[LAK on r2SCAN geometries] amorphous InGaZnO4, O atom (bonded to 1 In, 1 Ga and 1 Zn; 2.77 Å from the defect) at an O vacancy holding one H (charge +1; as H on metal; the missing O was bonded to 1 Ga and 2 Zn; nearest metals Ga at 1.7 Å, Zn at 2.2 Å, Zn at 2.3 Å, Ga at 3.2 Å and Ga at 3.4 Å) (remark: such values missed their lab check; a learned potential made the glass): NQCC C_Q for ¹⁷O = 4.77 MHz